First-principles data

wurtzite AlN, Zr-on-Al substitution, charge 0, spin 1/2, about Cs symmetry, nucleus: Al with 4 N at 1.87 to 1.91 Å, 3.3 Å from the atom with the most spin | PBEsol on HSE06 geometries | ²⁷Al quadrupolar coupling constant: -2.85 MHz | net spin within the atom's Voronoi cell: 0.015 electrons
theta-Al2O3, F-on-O substitution paired with a missing O atom, charge 0, spin 1/2, on the O site with 3 Al at a mean 1.83 Å and the O site with 3 Al at a mean 1.79 Å, about C1 symmetry, nucleus: Al with 2 O at 1.82 to 1.85 Å and 1 Al at 2.46 Å, with the most spin | HSE06 | ²⁷Al quadrupolar coupling constant: 21.8 MHz | EFG asymmetry (Vxx − Vyy)/Vzz: 0.78 | net spin within the atom's Voronoi cell: 0.268 electrons | PAW-sphere s spin population of the atom: 0.003 electrons | p-orbital spin population in the atom's PAW sphere: 0.080 electrons | d-orbital spin population in the atom's PAW sphere: 0.023 electrons